A P atom occupying a Se lattice site (P_{Se}) in tetragonal Al₂TeSe₄ [I4/m] (substitution level 1/16) was studied in HSE06 (remark: doubtful: it includes the strain energy of another functional's geometry), where its ΔE_sub equals 2.04 eV.
tetragonal TaNb₄ [I4/m] was studied in PBEsol, where its bulk modulus B0 equals 187 GPa.
the monoclinic PdCo₃SiGe₃(010) surface [Cm] (5.4 Å thick film) was studied in HSE12s, where its computed Eg equals 0.00 eV.
Within PBEsol, a Nb atom occupying a Ti lattice site (Nb_{Ti}) in trigonal TiMoSi [P31m] (substitution level 1/9) is found to have a density of states within about 0.4 eV of the Fermi energy of 0.808 states/eV per atom.
Within HISS, a two-dimensional structure of rhombohedral Ga₂SnI₆ [R3] (number of layers: 4) is found to have an ionization energy of 6.42 eV.
Within PBEsol, a Ge atom occupying a Si lattice site (Ge_{Si}) (next to 3 Mo and 3 Ti) in trigonal Ti₅MoC₄Si₂ [P3m1] (substitution level 1/8) is found to have a density of states within about 0.4 eV of the Fermi energy of 0.321 states/eV per atom.
Within PBEsol, a neutral vacancy on the Ba sublattice (V_{Ba}) (14-fold site) in orthorhombic Ba₃Mg₄Au₄ [Immm] (33-atom host supercell, chemical potentials taken from the elemental phases) is found to have an E_f of 2.85 eV.
Experiment gives MnAl (τ, P4/mmm) an ordered moment of 1.94 μB (for Mn). cubic MnAl (manganese aluminum) [Pm-3m] was studied in vdW-DF-cx, where its density of states within about 0.4 eV of the Fermi energy equals 1.185 states/eV per atom, its electron spin polarization in an energy window around EF equals -54.36 % and its largest single-site spin moment (m_max) equals 2.021 μB.
Within MS-PBEl, the triclinic Ni₈SnAs₂(100) surface [P-1] (4.1 Å thick film) (remark: doubtful: it includes the strain energy of another functional's geometry) is found to have a surface energy per unit area of 1.47 J/m2.
Within HISS, a Ga atom occupying an Al lattice site (Ga_{Al}) (13-fold site) in tetragonal Mn₂FeAl₃ [P4/mmm] (substitution level 1/12) is found to have a density of states within about 0.4 eV of the Fermi energy of 0.277 states/eV per atom, an electron spin polarization in an energy window around EF of -45.05 %, a M_tot per cell of 32.48 μB and a largest single-site spin moment (m_max) of 3.908 μB.
Within HSE06, the (010) surface of InSn3Bi [P21/m] (8.0 Å film) is found to have a computed Eg of 0.00 eV.
A Mn atom occupying a Ti lattice site (Mn_{Ti}) in corundum-type dititanium trioxide [R-3c] (substitution level 1/16) was studied in r2SCAN, where its density of states within about 0.4 eV of the Fermi energy equals 0.383 states/eV per atom, its electron spin polarization in an energy window around EF equals -4.35 %, its M_tot per cell equals 4.064 μB and its largest single-site spin moment (m_max) equals 4.098 μB.
A Ti atom occupying an Al lattice site (Ti_{Al}) (site 2 of 2) in rhombohedral GaAl₆P₇ [R3] (substitution level 1/12) was studied in DD-PBE0, where its computed energy gap between occupied and unoccupied states equals 1.142 eV, its M_tot per cell equals 1 μB and its largest single-site spin moment (m_max) equals 0.801 μB.
Within HSE06, Zr substituting for Ti in L12 TiIr3 [Pm-3m] (1 in 8) is found to have a density of states within about 0.4 eV of the Fermi energy of 0.537 states/eV per atom.
In experiments on CuInSnSe4 (tetragonal), the band gap is 0.71 eV. orthorhombic CuInSnSe₄ [Imma] was studied in r2SCAN (remark: doubtful: the gap is so narrow that the bands may be crossed or inverted), where its computed Eg equals 0.13 eV.
Within vdW-DF2, an Y atom occupying a Hf lattice site (Y_{Hf}) in monoclinic HfCr₂Al₅ [C2/m] (substitution level 1/4) is found to have a density of states within about 0.4 eV of the Fermi energy of 0.743 states/eV per atom, an electron spin polarization in an energy window around EF of 22.84 %, a M_tot per cell of 19.97 μB and a largest single-site spin moment (m_max) of 2.691 μB.
Within PBEsol, a two-dimensional structure of monoclinic AsP [C2/m] (number of layers: 3) is found to have an ionization energy of 4.81 eV.
the tetragonal PtNi₅(101) surface [P4/mmm] (12.5 Å thick film) was studied in mBEEF, where its E_vac − EF equals 4.45 eV.
SrCaCdP2 [Cmc21] was studied in PBEsol, where its ΔHf equals -0.96 eV/atom.
Within LDA, a neutral Bi-on-I antisite in a sheet of Bi2O2BrI (24-atom cell) (remark: doubtful: the moment doesn't fit the electron count, so bands are partly filled on this k-mesh) is found to have a M_tot per cell of 0.667 μB and a largest single-site spin moment (m_max) of 0.302 μB.
Within mBEEF, the orthorhombic Ga₃NPAs(010) surface [Imm2] (3.7 Å thick film) (remark: doubtful: it includes the strain energy of another functional's geometry) is found to have a surface energy per unit area of 0.46 J/m2.
A neutral Ag vacancy (next to 2 Ag, 2 Au and 8 Pd) in Pd4Au2Ag [P1] (28-atom cell, from the pure elements) was studied in r2SCAN, where its E_f equals 1.47 eV.
orthorhombic LaBiTe [Pnma] was studied in r2SCAN+SOC, where its computed maximum bandgap in the neighbourhood of the Fermi energy equals 0.312 eV and its computed energy gap between occupied and unoccupied states equals 0.312 eV.
Within HSE06, Al substituting for Pb in CaPb4S5 [I4/m] (1 in 12) is found to have a computed maximum bandgap in the neighbourhood of the Fermi energy of 1.684 eV and a computed energy gap between occupied and unoccupied states of 0.000 eV.
Within MACE-MPA-0 (machine-learned potential), monoclinic Ag₂InGaGeO₆ [C2] is found to have a ΔHf of -1.37 eV/atom.
Neutral antisite Mo on the W sublattice (Mo_{W}) (next to 3 Se and 3 Te) in hexagonal W₃MoSe₄Te₄ [P-6m2] (cell size N_atoms = 48) was studied in HSE06, where its computed maximum bandgap in the neighbourhood of the Fermi energy equals 0.862 eV and its computed energy gap between occupied and unoccupied states equals 0.862 eV.
Within HISS, the orthorhombic ZrCuGe(001) surface [Pnma] (14.6 Å thick film) is found to have a density of states within about 0.2 eV of the Fermi energy of 0.382 states/eV per atom.
Within LDA, the monoclinic CsAgTeS₃(001) surface [P2₁/c] (4.1 Å thick film) is found to have an electron affinity of 3.71 eV.
Within PBEsol, tetragonal ZrTi₄Fe₅ [P4/mmm] is found to have a bulk modulus B0 of 201 GPa.
Within r2SCAN+SOC, the (100) surface of Mg2LaZn2 [I4/mmm] (6.5 Å film) is found to have a surface energy per unit area of 1.00 J/m2.
Within vdW-DF-cx, a Ge atom occupying a Ga lattice site (Ge_{Ga}) (9-fold site) in trigonal Mg₂Ga [P31c] (substitution level 1/18) (remark: doubtful: it includes the strain energy of another functional's geometry) is found to have a ΔE_sub of -0.20 eV.
Within rVV10, a Sb atom occupying a Ta lattice site (Sb_{Ta}) (site 2 of 2) in triclinic Ta₂W₃S₈Se₂ [P1] (substitution level 1/4) (remark: doubtful: the average over energy may be far from the value at the Fermi level itself, and can even change the other way) is found to have a density of states within about 0.4 eV of the Fermi energy of 0.272 states/eV per atom.